Calculated properties

| Crystal | Symmetry | Case | Functional | Remark | Result |
|---|---|---|---|---|---|
| Al-doped stepped Mo(321) (one dopant atom on the Mo site 2.3 Å below the surface) | - | - | rev-vdW-DF2 | this method missed its lab check on pure metals | formation energy of substitutional Al on the Mo site (referenced to the elemental solids) -0.45 eV; ΔE_seg (this site minus the equivalent site at 4.0 Å depth) 0.04 eV |
| antimony cluster (n = 4) on a bare alpha-phase Al2O3(0001) substrate | - | without surface reaction | r²SCAN+rVV10 | this method missed its lab check; the flat form isn't level | energy of the heaped or upright form less the flat-lying form -0.41 eV |
| polar orthorhombic HfO2 | Pca2_1 | Sn atom occupying a Hf lattice site, Δμ_i = 0 for all elements, relative to the elemental phases | rev-vdW-DF2 with HSE06 band edges | not checked against measurements | formation energy for E_F in the middle of the band gap 6.03 eV; q minimizing the formation energy E_f(q) at E_F = E_g/2 above the VBM 0.00 e |
| Si(100)-(2×1), with one Br on each dimer atom | - | one impact of a neutral 25 eV Ar atom, incident along the normal, aimed at a point 0.1 Å from the highest atom, which is Br, on a line that passes 0.10 Å from Br 2.1 Å above the top and 0.70 Å from Si at the top, slab at 0 K | r²SCAN molecular dynamics | not checked against measurements; one trajectory, not a mean | number of broken bonds remaining in the slab 0.00 |
| a-InGaZnO (In:Ga:Zn = 3:1:2) | - | O atom (bonded to 3 In and 1 Ga; 3.08 Å from the defect) at an O vacancy holding one H (charge -1; as H on metal; the missing O was bonded to 2 In, 1 Ga and 1 Zn; nearest metals Ga at 1.9 Å, Zn at 1.9 Å, In at 2.1 Å, In at 2.3 Å and In at 3.7 Å) | LAK on r²SCAN geometries | such values missed their lab check; a learned potential made the glass; metals trap two of the electrons, and in HSE06 such forms are almost never as stable as charge +1; the sign means little, as η is near 1 | electric quadrupole coupling constant C_Q of the O-17 nucleus 3.05 MHz |
| low quartz (SiO2) | - | interstitial Ga (Ga_i) diffusion, path: the lowest for long-range travel along one line, charge +1 | DFT (PBEsol) | not checked against measurements | barrier height for migration 0.05 eV; ΔV_m (> 0 if the migration barrier rises under compression) 0.8 Å³; dE_m/dε for in-plane biaxial strain, (001) plane (ε > 0 in tension) -6 meV/%; smallest signed change in migration barrier per unit tensile strain over all orientations, uniaxial stress along [100] -44 meV/%; (∂E_m/∂ε)_max over orientations, uniaxial stress along [100], tension positive 26 meV/% |
| amorphous In-Zn oxide (In:Zn = 1:5) | - | Zn atom (bonded to 5 O; to 4 O without the defect; 2.73 Å from the defect) at interstitial H (charge -1; as H on metal; nearest metals Zn at 1.7 Å, Zn at 1.9 Å, In at 2.5 Å, Zn at 2.6 Å and Zn at 2.7 Å) | r2SCAN meta-GGA | not checked against measurements; a learned potential made the glass; usually not the lowest form at this charge; without the cell's charged background, about 0.2 eV higher per unit of positive charge; with the core hole its sign may differ | initial-state chemical shift of the Zn 1s binding energy from its mean in the defect-free film -0.03 eV; change in the atom's initial-state Zn 1s binding energy on introducing the defect -0.29 eV |
| low-density amorphous InGaZnO4 (4.75 g/cm³) | - | Ga atom (neighbours O at 1.80, 1.80, 1.86 and 1.97 Å; nearest metal Zn at 2.96 Å; 2.42 Å from the defect) at interstitial H (charge +1; as a hydroxyl; nearest metals Ga at 2.4 Å, In at 2.6 Å, Zn at 2.8 Å, Ga at 3.2 Å and Zn at 3.3 Å) | HSE06 on r²SCAN geometries | such values missed their lab check; a learned potential made the glass | C_Q(⁷¹Ga) 28.5 MHz; electric-field-gradient (EFG) asymmetry η 0.42 |
| Al2O3/SiO2/Si(001) | - | O atom (bonded to 2 Si at 1.61 to 1.65 Å with an angle of 138°; 3.4 Å from the defect's centre; 0.8 Å into the amorphous SiO2 from the Si/SiO2 interface at the channel's lower face) at a Si dangling bond (backed by three Si) (charge 0; spin moment 1 μB; 0.7 Å into the Si from the Si/SiO2 interface at the channel's lower face) in a stack | HSE06 ΔSCF | atoms' shifts narrowly missed their lab check; one small model of the interface; the mean of any spin-split line | O 1s core-electron binding energy (CEBE) minus its mean inside the amorphous SiO2 on the channel's top face without the defect -1.07 eV |
| AlCl2I on the mixed aluminum/cobalt-terminated CoAl (110) surface | - | - | optB88-vdW//rev-vdW-DF2 | the same calculation in rev-vdW-DF2 missed its lab check on binding energies; a pose with a barely broken bond is lower; some starts fell apart, so it may be short-lived | adsorption free energy in the harmonic approximation at 200 °C and 10 Pa -1.14 eV; adsorption free energy in the harmonic approximation at 300 °C and 10 Pa -0.88 eV; adsorption free energy in the harmonic approximation at 400 °C and 10 Pa -0.63 eV |
| gas-phase reaction AgCl(NMe3) → AgCl + NMe3 | - | - | a collision-limit estimate on ωB97M-V//PBE0-D3(BJ) | not checked against measurements | upper bound on log10(k∞/s⁻¹) at 200 °C 4.3; upper bound on log10(k∞/s⁻¹) at 300 °C 6.6; upper bound on log10(k∞/s⁻¹) at 400 °C 8.3 |
| Rh3ScC | Pm-3m | geometry optimized at the r²SCAN level | LAK | its Fermi surface is small, so slight doping could change this greatly | mean Fermi velocity v_F 3.59 ×10⁵ m/s |
| reaction RuCp2(g) + chd(g) → Ru(s) + C6H6(g) + 2 CpH(g) | - | chd: 1,3-cyclohexadiene | r²SCAN+rVV10//rev-vdW-DF2 | this method missed its lab check, putting depositions too far uphill | electronic energy change of the reaction, ΔE 0.03 eV; reaction free energy at 200 °C with each gas at 1 bar -0.88 eV; reaction free energy at 300 °C with each gas at 1 bar -1.06 eV; reaction free energy at 400 °C with each gas at 1 bar -1.23 eV |
| beta-Si3N4 | P6_3/m | pair made of a Hf atom occupying a Si lattice site and a Mg atom occupying a Si lattice site, charge 0, C1 symmetry, local vibrational mode: the 2nd highest of 4, mostly of atoms other than the defect's Mg | r2SCAN meta-GGA | may lie within the host's longitudinal optical band | harmonic ¹⁴N → ¹⁵N isotope shift for an N atom 1.92 Å from the defect Mg atom -17.5 cm^-1 |
| CH2NH on the mixed nitrogen/titanium-terminated TiN (100) surface | - | - | optB88-vdW//rev-vdW-DF2 | the same calculation in rev-vdW-DF2 missed its lab check on binding energies | adsorption free energy in the harmonic approximation at 200 °C and 10 Pa 0.12 eV; adsorption free energy in the harmonic approximation at 300 °C and 10 Pa 0.36 eV; adsorption free energy in the harmonic approximation at 400 °C and 10 Pa 0.59 eV |
| the gas-phase dissociative ionization e⁻ + CH2tBu → Me2C=CH2⁺ + CH3 + 2 e⁻ | - | parent molecule: neopentyl radical | ωB97M-V//ωB97X-D3(BJ) | not checked against measurements | thermochemical threshold at 0 K 9.75 eV |